Formula, Symmetry, Functional, Calculated band gap Eg [eV]
OsCa3LiO6, R-3c, B3LYP, 2.90